According to r2SCAN, the Te$_{\mathrm{As}}$-Vac$_{\mathrm{Ga}}$ complex in gallium(III) arsenide (defect charge of -2) (remark: such values missed their lab check; one k-point can split like atoms by about 0.3 eV) has an As 3d core-electron binding energy shift ΔCEBE referenced to defect-free bulk (initial-state model, mean of 3 atoms at a distance of 2.8 Å from the defect centre) of -1.12 eV.

At the r2SCAN level, Hg on Ga's site in CuAu-I ordered InGaAs2 (P-4m2) (In and Ga in alternate (001) planes (the real alloy is mostly random), charge -1) (remark: such values missed their lab check; one k-point can split like atoms by about 0.3 eV) shows an As 3d core-electron binding energy shift ΔCEBE referenced to defect-free bulk (initial-state model, mean of 4 atoms at a distance of 2.6 Å from the defect centre) of -0.46 eV.